* Al2TeSe4 (space group I4/m), (100) surface, ending in 2 Se over Al2Te: r2SCAN+rVV10 filled surface states above valence top 0.10 eV, empty surface states below conduction bottom 0.20 eV, tensile surface stress averaged over directions 0.2 N/m
* gamma-Ca2SiO4 (space group Pnma), interstitial H: HSE06 transition level above valence band (+1/-1) 3.86 eV, transition level below conduction band (+1/-1) 2.09 eV
* Ta9VO25 (space group I-4), F on O's site, site 8g at 0.18 0.78 0.01: HSE06 (remark: further charges may be stable) transition level above valence band (+1/0) 3.10 eV, transition level below conduction band (+1/0) 0.95 eV
* AsF6Li (space group R-3), missing Li atom: HSE06 (remark: further charges may be stable) transition level above valence band (+1/-1) 1.46 eV, transition level below conduction band (+1/-1) 6.91 eV
* Ba2N3Nb(010) surface (space group C2/c), 2 Ba termination above 2 N, 2 Ba and 2 N: r2SCAN surface energy 0.53 J/m2
* Ti3Ga0.75Ge0.25C2 (space group P63/mmc), substitutionally disordered alloy: r2SCAN mean nearest neighbour distances (Ti–Ga) 2.81 Å, mean nearest neighbour distances (Ti–Ge) 2.79 Å, mean nearest neighbour distances (Ga–Ga) 3.06 Å, mean nearest neighbour distances (Ga–Ge) 3.10 Å, mean nearest neighbour distances (Ge–Ge) 3.16 Å
* AsCoS (space group Pmn21), H interstitial, in the growth regime where the defect forms most readily: r2SCAN with HSE06 band edges formation energy with Fermi level in mid gap 2.01 eV
* Ba2Hf3O8 (space group C2/m), Nb on Hf's site, site 4h at 0 0.26 0.5: r2SCAN with HSE06 band edges unpaired electrons (charge +1) 0.00, unpaired electrons (charge 0) 1, unpaired electrons (charge -1) 2, unpaired electrons (charge -2) 3
* Li2O2Pd (space group Immm), Pd antisite on the Li site: HSE06 transition level above valence band (+1/0) 1.17 eV, transition level below conduction band (+1/0) 2.03 eV, transition level above valence band (0/-1) 2.51 eV, transition level below conduction band (0/-1) 0.69 eV
* B6Sr(111) surface (space group Pm-3m), 3 B termination above Sr: r2SCAN outer atoms move out from slab middle (B) -0.21 Å
* Pd(NO3)2 (space group P21/c), (001) surface, ending in O over O: r2SCAN+rVV10 surface energy 0.35 J/m2
* HgMg2S3 (space group Fdd2), missing Mg atom, 8a site at (0, 0, 0): r2SCAN with HSE06 band edges (remark: further charges may be stable) transition level above valence band (+4/+2) 0.47 eV, transition level below conduction band (+4/+2) 2.28 eV, transition level above valence band (+2/0) 1.02 eV, transition level below conduction band (+2/0) 1.73 eV, transition level above valence band (0/-2) 1.46 eV, transition level below conduction band (0/-2) 1.29 eV
* polar orthorhombic HfO2, Fe interstitial migration, +3 charge state, unpaired electrons: 1: r2SCAN (remark: If the spin changes on the way, to 5 unpaired electrons, the barrier in r2SCAN could be as low as 2.20 eV; If the spin changes on the way, to 5 unpaired electrons, the barrier in HSE06 could be as low as 2.04 eV; If the spin changes on the way, to 3 unpaired electrons, the barrier in r2SCAN in the smaller cell could be as low as 2.30 eV; this method missed its lab check) migration barrier (along [0 0 1]) 3.11 eV
* GaNbO6Sr2(101) surface (space group I4/m), half a plane of Ga termination above O, from the bulk band edges: HSE06 ionization energy 5.80 eV
* O8V2W (space group Cm), H interstitial: DD-RSH-CAM (remark: further charges may be stable) transition level above valence band (+1/0) 2.38 eV, transition level below conduction band (+1/0) 1.37 eV
* Sn(Se0.9445Te0.0555)2 (space group P-3m1), substitutionally disordered alloy: HSE06 calculated band gap with spin-orbit coupling 1.08 eV, least direct gap at the points calculated 1.81 eV